At the rev-vdW-DF2 level, the band of the rock of CH3 bonded to C (mixed with the C-C stretch of CH3 bonded to C; the 4th highest in wavenumber of 5 such; 2 modes per cell) at the reacting site after the step O-HfCl3* + tBuOH → O-HfCl2(OtBu)* + HCl (earlier: HfCl4 binds at O-H and loses Cl as HCl) on (101) surface of α-cristobalite SiO$_{2}$ with 4.9 Q³ silanols/nm² (1.6 nm² cell) (remark: such values missed their lab check in r2SCAN+rVV10; the product may have lower forms) shows an intensity-weighted mean harmonic frequency of 895 cm⁻¹.